Formula	Space group	System	Theory	Result
Sc2NbVAl4Sb4	C222	-0.8% biaxial strain in the (010) plane	DFT-PBEsol	lattice parameter along the a axis 9.041 Å; lattice parameter b 9.413 Å; unit-cell edge length c 5.278 Å; mass density 6.127 g/cm^3; average nearest-neighbour interatomic distance 2.778 Å; minimum distance from Al to its nearest neighbors 2.775 Å
TiMg	R-3m, no. 166	-	DFT-PBEsol	lattice parameter along the a axis 2.884 Å; unit-cell edge length c 15.46 Å; mass density 3.228 g/cm^3; average nearest-neighbour interatomic distance 2.884 Å; min. NN distance for Ti 2.884 Å